formula & system & method & remark & optical effective mass along a (undoped host with as many electrons in rigid bands) [m_e] & optical effective mass along b (undoped host with as many electrons in rigid bands) [m_e] & optical effective mass along c (undoped host with as many electrons in rigid bands) [m_e] \\
\hline
MgZnO2, Pmc2₁ phase, with 6.25% of Mg replaced by Hf (1.3 × 10^21 cm^-3) & chemically ordered alloy, periodic neutral impurities, r2SCAN lattice of the undoped host, spin-orbit coupling neglected & HSE06 on r2SCAN geometries & this method missed its lab check & 0.567 & 0.584 & 0.574 \\
MgZnO2, Pmc2₁ phase, with 3.12% of O replaced by Cl (1.3 × 10^21 cm^-3) & ordered alloy, periodic array of neutral dopants, site beside 2 Mg and 2 Zn, at the undoped r2SCAN lattice, site symmetry m, no spin-orbit coupling & TASK on r2SCAN geometries & the same calculation in HSE06 missed its lab check; another form is close in energy, and other methods may prefer it & 0.502 & 0.531 & 0.513 \\
MgZnO2 in space group Pmc2₁ with 1.56% F substitution on the O sublattice, 6.6×10²⁰ cm⁻³ & ordered alloy, periodic array of neutral dopants, site beside 2 Mg and 2 Zn, at the undoped r2SCAN lattice, site symmetry m, no spin-orbit coupling & DFT (r2SCAN) & the same calculation in HSE06 missed its lab check; another form is close in energy, and other methods may prefer it & 0.429 & 0.448 & 0.439 \\
MgZnO2, Pmc2₁ phase, with 12.5% of Mg replaced by Nb (2.6 × 10^21 cm^-3) & chemically ordered alloy, periodic neutral impurities, r2SCAN lattice of the undoped host, spin-orbit coupling neglected & DFT (r2SCAN) & the same calculation in HSE06 missed its lab check & 0.591 & 0.612 & 0.599 \\